amorphous Si3N4 with 4.3 NH2 and 4.3 NH per nm², reaction [C2H2N3]* + HfCp(NMe2)3 → NMe2* + [C2H2N3]Hf(C5H5)(NMe2)2 (HfCp(NMe2)3 = (cyclopentadienyl)tris(dimethylamido)hafnium) at a full inhibitor layer of 1,2,4-triazole (bound by triazole + NH2* → C2H2N3* + NH3; 3.4 per nm²), less one molecule per cell,, 1.16 nm² cell by rev-vdW-DF2//r2SCAN+rVV10 (remark: not checked against measurements; a lower path may exist; its edge-sharing tetrahedra may be unusually reactive; one patch of a glass that a learned potential made; the slab has a lower form) → TS energy relative to separated reactants 1.21 eV, ΔE‡ (from the adsorbed state) 2.27 eV
amorphous SiO2 surface with an OH density of 4.1 nm⁻², reaction O-H* + Ru(EtCp)2 → O-Ru(EtCp)* + EtCpH (Ru(EtCp)2 = bis(ethylcyclopentadienyl)ruthenium) at a full inhibitor layer of trimethoxy(propyl)silane (bound by Si(nPr)(OMe)3 + H* → SiC5H13O2* + CH4O; 2.8 per nm²), less one molecule per cell,, simulation cell cross-section 1.45 nm² by ωB97M-V//r2SCAN+rVV10 (remark: not checked against measurements; one patch of a glass that a learned potential made; the slab has a lower form) → TS energy relative to separated reactants 1.68 eV, ΔE‡ (from the adsorbed state) 2.61 eV, reaction energy to the adsorbed products, relative to the separated reactants 0.80 eV, E(separated products) − E(separated reactants) 2.05 eV
clean (0001) facet of Ru, reaction [CH3O3S]* + HfCl4 → Cl* + [CH3O3S]HfCl3* at a full inhibitor layer of methanesulfonic acid (bound by MeSO3H → CH3SO3* + ½ H2; 5.7 per nm²), simulation cell cross-section 1.57 nm² by r2SCAN+rVV10 (remark: not checked against measurements; the top may be a constrained point on the way into the layer) → TS energy relative to separated reactants -0.16 eV
amorphous HfO2 surface with an OH density of 6.7 nm⁻², reaction HfCl4 → HfCl3* + Cl* at a full inhibitor layer of hexanethiol (bound by HexSH + OH* → C6H13S* + H2O; 4.2 per nm²), less one molecule per cell,, simulation cell cross-section 1.19 nm² by r2SCAN+rVV10 (remark: not checked against measurements; an unconfirmed saddle; one patch of a glass that a learned potential made) → TS energy relative to separated reactants -0.87 eV, ΔE‡ (from the adsorbed state) 1.05 eV, TS energy on the inhibited surface relative to that on the uninhibited surface, each at its best site 1.40 eV
amorphous Al2O3 with 7.2 OH per nm², reaction WF6 → WF5* + F*, 1.11 nm² cell by rev-vdW-DF2//r2SCAN+rVV10 (remark: r2SCAN+rVV10 missed its lab check on barriers; a higher saddle may lie on the way; one patch of a glass that a learned potential made; other bonds change too; the saddle may be that of another motion; the slab has a lower form) → TS energy relative to separated reactants -1.10 eV
clean (110) facet of W, reaction Mo(NtBu)2(NMe2)2 → Mo(NtBu)2(NMe2)* + NMe2* (Mo(NtBu)2(NMe2)2 = bis(tert-butylimido)bis(dimethylamido)molybdenum) at a full inhibitor layer of butylphosphonic acid (bound by BuPO3H2 → PC4H10O3* + ½ H2; 5.4 per nm²), less one molecule per cell,, simulation cell cross-section 1.48 nm² by optB88-vdW//r2SCAN+rVV10 (remark: not checked against measurements; from a constrained structure, not a true saddle; its electronic state is in doubt; the inhibitors move aside, over an unknown barrier; the reference layer relaxed to a lower form) → TS energy relative to separated reactants 8.45 eV, ΔE‡ (from the adsorbed state) 9.38 eV, TS energy on the inhibited surface relative to that on the uninhibited surface, each at its best site 13.24 eV
clean (111) facet of Cu, reaction Hf(NMe2)4 → Hf(NMe2)3* + NMe2* (Hf(NMe2)4 = tetrakis(dimethylamido)hafnium) at a full inhibitor layer of benzotriazole (bound by benzotriazole → C6H4N3* + ½ H2; 4.7 per nm²), simulation cell cross-section 1.48 nm² by optB88-vdW//r2SCAN+rVV10 (remark: not checked against measurements; a surface atom is drawn up, over an unknown barrier; from a constrained structure, not a true saddle) → TS energy relative to separated reactants 2.62 eV, ΔE‡ (from the adsorbed state) 3.49 eV